DFT results

Within r²SCAN+rVV10, the scandium zirconium antimonide Sc3ZrSb4 (Cmmm, No. 65) is found to have a mean atoms-in-molecules (AIM) basin volume for Sc of 12.2 Å³, a mean atoms-in-molecules (AIM) basin volume for Zr of 16.2 Å³ and a mean atoms-in-molecules (AIM) basin volume for Sb of 36.7 Å³.
Within r²SCAN+rVV10, C16H10AgF6N4O2Sb (P-1, No. 2) is found to have a mean atoms-in-molecules (AIM) basin volume for Ag of 19.2 Å³, a mean atoms-in-molecules (AIM) basin volume for Sb of 8.2 Å³, a mean atoms-in-molecules (AIM) basin volume for C of 10.4 Å³, a mean atoms-in-molecules (AIM) basin volume for O of 17.7 Å³, a mean atoms-in-molecules (AIM) basin volume for N of 15.9 Å³ and a mean atoms-in-molecules (AIM) basin volume for H of 5.3 Å³.